Calculated properties

- GaAuSe2 (P42/m), V_Ga (q = 0), calculated in a cell of 32 atoms: r²SCAN average nearest-neighbor outward relaxation at the defect site -0.100 Å, greatest distance moved by any host atom 1.044 Å
- MgZn7S7Te (P1), neutral Mg-on-Zn antisite (site 2 of 7), 32-atom cell: HSE average nearest-neighbor outward relaxation at the defect site 0.067 Å, greatest distance moved by any host atom 0.102 Å
- PtSn2TiSe8 (P1), V_Sn (q = 0) (site 2 of 2), calculated in a cell of 24 atoms: rVV10 average nearest-neighbor outward relaxation at the defect site -0.270 Å, greatest distance moved by any host atom 1.678 Å
- AlCu2Mn Heusler alloy, Al_Cu (q = 0), calculated in a cell of 32 atoms: GGA-PBEsol average nearest-neighbor outward relaxation at the defect site 0.062 Å, greatest distance moved by any host atom 0.098 Å